With r2SCAN, we obtain for a complex of an aluminum dopant on a hafnium site and a lutetium dopant on a hafnium site (Al(Hf)–Lu(Hf)) in m-HfO₂ (charge -2, atom: Lu with 7 O at 2.14 to 2.41 Å, part of the defect) a ground-state q_Bader(Lu) of 2.21 e.